DFT results

Task: estimate the r²SCAN result for polar orthorhombic (Pca21) HfO2 with Gd on 6.25% of the cation sites and compensating vacancies on 1.56% of the O sites ((001) film, -1% biaxial strain, Hf30Gd2O63 SQS cell, homogeneous polarization switching via Pbcm with O crossing the cation planes) (remark: not checked against measurements).
Answer: activation barrier for ferroelectric switching 168.0 meV per formula unit, ΔE(reversed − initial), same dopant site occupancy 3.6 meV per formula unit and spontaneous polarization Ps (half the switched charge along c) 67.6 μC/cm2

Q: What does GGA-PBEsol give for anion-doped polar o-Hf0.5Zr0.5O2 with 3.12% of the anion sites occupied by C and 3.12% of the O sites vacant as charge compensation (σ = 0, one Hf16Zr16C2O60 SQS supercell, coherent polarization reversal with polar/spacer layer exchange) (remark: not checked against measurements)?
A: The activation barrier for ferroelectric switching is 50.5 meV per formula unit, the ΔE(reversed − initial), same dopant site occupancy is 40.6 meV per formula unit and the spontaneous polarization Ps (half the switched charge along c) is 47.5 μC/cm2.

Q: What does r2SCAN+rVV10 give for oxygen-deficient ferroelectric o-phase Hf0.5Zr0.5O2 (Pca2_1), uncompensated, O-site vacancy fraction 1.56% (uniform switching through the tetragonal structure, (111) film, ε_biax = +2%, one quasirandom Hf16Zr16O63 cell) (remark: not checked against measurements)?
A: The activation barrier for ferroelectric switching is 46.1 meV per formula unit, the ΔE(reversed − initial), same dopant site occupancy is -4.2 meV per formula unit, the spontaneous polarization Ps (half the switched charge along c) is 49.1 μC/cm2 and the out-of-plane spontaneous polarisation is 28.0 μC/cm2.

Q: What does DFT-LDA give for polar orthorhombic (Pca21) Hf0.5Zr0.5O2 with Ga on 12.5% of the cation sites and compensating vacancies on 3.12% of the O sites ((001) film, -2% biaxial strain, Hf14Zr14Ga4O62 SQS cell, homogeneous polarization switching via Pbcm with O crossing the cation planes) (remark: not checked against measurements; includes an atom's hop to another site)?
A: The activation barrier for ferroelectric switching is 110.6 meV per formula unit, the ΔE(reversed − initial), same dopant site occupancy is 18.9 meV per formula unit and the spontaneous polarization Ps (half the switched charge along c) is 75.8 μC/cm2.

Task: estimate the r2SCAN+rVV10 result for AlN (wurtzite), Zn content 8.33% and Hf content 8.33% of cation sites ((0001) film under 0% biaxial strain, one quasirandom Al40Zn4Hf4N48 supercell, lowest of the unconstrained polarization-reversal paths found, 48 f.u. reversed) (remark: not checked against measurements).
Answer: activation barrier for ferroelectric switching 83.1 meV per formula unit

Q: What does GGA-PBEsol give for cation-codoped polar orthorhombic HfO2 containing Y (3.12% of cation sites) and P (3.12% of cation sites) (fully relaxed, one Hf30YPO64 SQS, lowest unconstrained polarization switching pathway found for 32 f.u.) (remark: not checked against measurements; its saddle is one of uniform reversal)?
A: The activation barrier for ferroelectric switching is 17.3 meV per formula unit.

Q: What does r²SCAN give for Y-doped ferroelectric HfO2 (Pca21, 6.25% cation substitution, 1.56% of O sites vacant for charge compensation) with dopants filling adjacent (001) cation planes one after another (stress-free Hf30Y2O63 supercell, uniform polarization switching with interchange of the polar and nonpolar layers) (remark: not checked against measurements; another path to the same state is lower)?
A: The activation barrier for ferroelectric switching is 67.2 meV per formula unit.

Task: estimate the DFT-LDA result for polar orthorhombic (Pca21) HfO2 with Y on 3.12% of the cation sites and V on 3.12% of the cation sites (stress-free, one quasi-random Hf30YVO64 cell, uniform polarization reversal with the polar and spacer layers swapping roles) (remark: not checked against measurements; another path to the same state is lower).
Answer: activation barrier for ferroelectric switching 112.6 meV per formula unit

Q: What does GGA-PBEsol give for w-GaN:Gd with Gd at 33.3% of cation sites ((0001) film under +1% biaxial strain, one quasirandom Ga32Gd16N48 supercell, lowest of the unconstrained polarization-reversal paths found, 48 f.u. reversed) (remark: not checked against measurements)?
A: The activation barrier for ferroelectric switching is 48.0 meV per formula unit.

Task: estimate the DFT-LDA result for anion-doped polar o-Hf0.5Zr0.5O2 with 3.12% of the anion sites occupied by N and 1.56% of the O sites vacant as charge compensation ((001) layer under equibiaxial strain of -2%, one Hf16Zr16O61N2 special quasi-random cell, domain-wall-free switching with interchange of spacer and polar sublayers) (remark: not checked against measurements).
Answer: activation barrier for ferroelectric switching 65.3 meV per formula unit, ΔE(reversed − initial), same dopant site occupancy 41.9 meV per formula unit and spontaneous polarization Ps (half the switched charge along c) 58.9 μC/cm2

Q: What does r2SCAN+rVV10 give for polar orthorhombic (Pca21) Hf0.5Zr0.5O2 with Ba on 3.12% of the cation sites and compensating vacancies on 1.56% of the O sites ((001) film at 0% biaxial strain, one quasi-random Zr16Hf15BaO63 cell, uniform polarization reversal through the tetragonal structure) (remark: not checked against measurements; the tetragonal structure is no minimum here, so the path may pass by others)?
A: The activation barrier for ferroelectric switching is 69.1 meV per formula unit, the ΔE(reversed − initial), same dopant site occupancy is 51.2 meV per formula unit and the spontaneous polarization Ps (half the switched charge along c) is 47.0 μC/cm2.

Task: estimate the GGA-PBEsol result for w-Al0.75Sc0.25N:(Hf,C) with Hf substituting 4.17% of cations and C substituting 4.17% of anions (zero stress, single Al34Sc12Hf2C2N46 SQS, homogeneous polarization switching via the nonpolar h-BN-like phase) (remark: not checked against measurements).
Answer: activation barrier for ferroelectric switching 72.9 meV per formula unit, ΔE(reversed − initial), same dopant site occupancy 1.0 meV per formula unit and spontaneous polarization Ps (half the switched charge along c) 108.2 μC/cm2

Q: What does r2SCAN+rVV10 give for wz-AlN with Y on 25% of all cation sites, added plane by plane to adjacent (0001) layers (free of stress, Al36Y12N48 per cell, easiest unconstrained route found for 180° polarization switching in 48 formula units) (remark: not checked against measurements)?
A: The activation barrier for ferroelectric switching is 37.7 meV per formula unit.

Task: estimate the r²SCAN result for wurtzite Al0.75Sc0.25N with Zr on 6.25% of the cation sites and compensating vacancies on 2.08% of the cation sites ((0001) film at -1% biaxial strain, one quasi-random Al32Sc12Zr3N48 cell, uniform polarization reversal through the layered hexagonal structure) (remark: not checked against measurements).
Answer: activation barrier for ferroelectric switching 267.7 meV per formula unit, ΔE(reversed − initial), same dopant site occupancy 9.3 meV per formula unit and spontaneous polarization Ps (half the switched charge along c) 108.9 μC/cm2

Q: What does GGA-PBEsol give for cation-codoped polar orthorhombic ZrO2 containing Ca (3.12% of cation sites) and Nb (6.25% of cation sites) (fully relaxed, one Zr29Nb2CaO64 SQS, uniform shift-across (SA) switching path through Pbcm, O passing through the cation planes) (remark: not checked against measurements)?
A: The activation barrier for ferroelectric switching is 129.2 meV per formula unit, the ΔE(reversed − initial), same dopant site occupancy is -0.3 meV per formula unit and the spontaneous polarization Ps (half the switched charge along c) is 66.2 μC/cm2.

Q: What does r²SCAN give for AlN (wurtzite), Ga content 4.17% and Lu content 4.17% of cation sites (zero stress, single Al44Ga2Lu2N48 SQS, homogeneous polarization switching via the nonpolar h-BN-like phase) (remark: not checked against measurements)?
A: The activation barrier for ferroelectric switching is 239.6 meV per formula unit, the ΔE(reversed − initial), same dopant site occupancy is 0.8 meV per formula unit and the spontaneous polarization Ps (half the switched charge along c) is 131.8 μC/cm2.

Task: estimate the r²SCAN result for polar orthorhombic (Pca21) Hf0.75Zr0.25O2 with Al on 6.25% of the cation sites and compensating vacancies on 1.56% of the O sites (stress-free, one quasi-random Hf23Zr7Al2O63 cell, uniform polarization reversal through the tetragonal structure) (remark: not checked against measurements; the tetragonal structure is distorted).
Answer: activation barrier for ferroelectric switching 51.2 meV per formula unit, ΔE(reversed − initial), same dopant site occupancy 35.4 meV per formula unit and spontaneous polarization Ps (half the switched charge along c) 41.4 μC/cm2

Task: estimate the r²SCAN result for Pca2₁ Hf0.5Zr0.5O2 with 6.25% Sc on cation sites and 3.12% H on anion sites (fully relaxed, one Hf15Zr15Sc2O62H2 SQS, uniform shift-across (SA) switching path through Pbcm, O passing through the cation planes) (remark: not checked against measurements).
Answer: activation barrier for ferroelectric switching 152.3 meV per formula unit, ΔE(reversed − initial), same dopant site occupancy 1.4 meV per formula unit and spontaneous polarization Ps (half the switched charge along c) 67.2 μC/cm2

Task: estimate the r²SCAN result for polar orthorhombic (Pca21) HfO2 with Sc on 6.25% of the cation sites and compensating vacancies on 1.56% of the O sites (uniform switching through the tetragonal structure, (111) film, ε_biax = +1%, one quasirandom Hf30Sc2O63 cell) (remark: not checked against measurements; the tetragonal structure is distorted).
Answer: activation barrier for ferroelectric switching 63.7 meV per formula unit, ΔE(reversed − initial), same dopant site occupancy 7.1 meV per formula unit and spontaneous polarization Ps (half the switched charge along c) 46.4 μC/cm2

Q: What does DFT-LDA give for cation-codoped polar orthorhombic HfO2 containing Ba (6.25% of cation sites) and Ta (12.5% of cation sites) (unstressed, one Hf26Ta4Ba2O64 SQS, uniform polarization inversion, polar → tetragonal → reversed polar) (remark: not checked against measurements; the tetragonal structure is no minimum here, so the path may pass by others)?
A: The activation barrier for ferroelectric switching is 51.0 meV per formula unit, the ΔE(reversed − initial), same dopant site occupancy is -14.1 meV per formula unit and the spontaneous polarization Ps (half the switched charge along c) is 56.7 μC/cm2.

Task: estimate the r²SCAN result for wurtzite Al0.75Sc0.25N with Si on 6.25% of the cation sites and compensating vacancies on 2.08% of the cation sites ((0001) film at +1% biaxial strain, one quasi-random Al32Sc12Si3N48 cell, lowest unconstrained path found for polarization reversal in 48 formula units) (remark: not checked against measurements).
Answer: activation barrier for ferroelectric switching 61.9 meV per formula unit

Task: estimate the HSE06 on r2SCAN+rVV10 geometries result for cation-codoped polar orthorhombic HfO2 containing Sc (12.5% of cation sites) and W (6.25% of cation sites) (unstressed, one Hf26Sc4W2O64 SQS, uniform polarization inversion, polar → tetragonal → reversed polar) (remark: not checked against measurements; the tetragonal structure is distorted).
Answer: activation barrier for ferroelectric switching 39.5 meV per formula unit

Q: What does HSE06 on r2SCAN+rVV10 geometries give for polar orthorhombic (Pca21) ZrO2 with La on 6.25% of the cation sites and compensating vacancies on 1.56% of the O sites ((111) film under 0% biaxial strain, one quasirandom Zr30La2O63 supercell, lowest of the unconstrained polarization-reversal paths found, 32 f.u. reversed) (remark: not checked against measurements)?
A: The activation barrier for ferroelectric switching is 25.7 meV per formula unit.

Task: estimate the HSE06 on r2SCAN+rVV10 geometries result for Ti-doped wurtzite Zn0.67Mg0.33O with Ti on 4.17% of cation sites and charge-compensating vacancies on 4.17% of cation sites (zero stress, single Zn28Mg16Ti2O48 SQS, homogeneous polarization switching via the nonpolar h-BN-like phase) (remark: not checked against measurements).
Answer: activation barrier for ferroelectric switching 18.9 meV per formula unit